Simulation summary

a-InGaZnO4 (low density, 5.24 g/cc), In atom (neighbours O at 2.06, 2.11, 2.12, 2.13 and 2.13 Å; nearest metal In at 3.19 Å; 3.07 Å from the defect) at interstitial H (charge 0; as H on metal; nearest metals Zn at 1.7 Å, In at 2.2 Å, Zn at 2.5 Å, Ga at 2.8 Å and In at 3.1 Å) by r2SCAN (remark: a learned potential made the glass; the structure isn't a minimum in HSE06; this method's Ga and In couplings were 30 to 70% too small in two measured radicals; the isotropic part lacks core polarization; this form is never the stable one in HSE06) → isotropic ¹¹⁵In hyperfine coupling -37.0 MHz, principal ¹¹⁵In hyperfine value (smallest in size) -36.3 MHz, principal ¹¹⁵In hyperfine value (middle in size) -37.0 MHz, principal ¹¹⁵In hyperfine value (largest in size) -37.8 MHz